[PBEsol] Cd4Be2S3Se3 in P3m1: volume = 22.5 Å³ per atom